crystal; space group; theory; mean electron mass [m_e]
BeMg3SeTe3; P3m1; AK13; 0.33